r2SCAN meta-GGA gives Li2SiO3 (Cmc21, #36) a strongest infrared line wavenumber of 1035 cm^-1, a maximum IR mode intensity of 610 km/mol, a combined IR intensity of all vibrational modes of 3480 km/mol and a highest polar longitudinal optical phonon frequency of 1147 cm^-1. r2SCAN meta-GGA predicts that BaYGe4N7 (P63mc, #186) has a strongest infrared line wavenumber of 644 cm^-1, a maximum IR mode intensity of 2499 km/mol, a combined IR intensity of all vibrational modes of 14201 km/mol and a highest polar longitudinal optical phonon frequency of 861 cm^-1. r²SCAN+rVV10 and r²SCAN predicts that Rb3OI (P63/mmc, #194) has a strongest infrared line wavenumber of 214 cm^-1, a maximum IR mode intensity of 612 km/mol, a combined IR intensity of all vibrational modes of 1198 km/mol and a highest polar longitudinal optical phonon frequency of 305 cm^-1. r2SCAN meta-GGA gives Ba2Ti4O9F2 (C2/m, #12) a strongest infrared line wavenumber of 521 cm^-1, a maximum IR mode intensity of 4288 km/mol, a combined IR intensity of all vibrational modes of 25968 km/mol and a highest polar longitudinal optical phonon frequency of 910 cm^-1. r2SCAN meta-GGA predicts that Ag3Cu3P2S8 (P1, #1) has a strongest infrared line wavenumber of 481 cm^-1, a maximum IR mode intensity of 998 km/mol, a combined IR intensity of all vibrational modes of 3767 km/mol and a highest polar longitudinal optical phonon frequency of 527 cm^-1. r2SCAN meta-GGA predicts that Li3Sr2TaN4 (Pnnm, #58) has a strongest infrared line wavenumber of 617 cm^-1, a maximum IR mode intensity of 1676 km/mol, a combined IR intensity of all vibrational modes of 8071 km/mol and a highest polar longitudinal optical phonon frequency of 823 cm^-1. r2SCAN meta-GGA gives Zn2SnSiP4 (I-4, #82) a strongest infrared line wavenumber of 459 cm^-1, a maximum IR mode intensity of 923 km/mol, a combined IR intensity of all vibrational modes of 2559 km/mol and a highest polar longitudinal optical phonon frequency of 475 cm^-1. r²SCAN+U and HSE06 predicts that mariinskite (BeCr2O4) has a strongest infrared line wavenumber of 674 cm^-1, a maximum IR mode intensity of 821 km/mol, a combined IR intensity of all vibrational modes of 5387 km/mol and a highest polar longitudinal optical phonon frequency of 1013 cm^-1.